freestanding HfO$_{2}$ membrane with (001) faces and 8 cation layers, derived from the monoclinic P21/c polymorph, 2 H$_{2}$O(ads) per side per cell, cell area 26 Å²; r2SCAN+rVV10 (remark: not checked against measurements; sensitive to the arrangement of H; the k-mesh can miss a band edge); χ (bulk CBM, two-surface average): 1.74 eV
freestanding Hf$_{0.5}$Zr$_{0.5}$O$_{2}$ membrane with (100) faces and 6 cation layers, derived from the monoclinic P21/c polymorph, Hf/Zr/Hf/Zr plane sequence, bare faces; one-shot HSE06 on r2SCAN+rVV10 orbitals and geometries (remark: not checked against measurements; the k-mesh can miss a band edge); χ (bulk CBM, two-surface average): 3.11 eV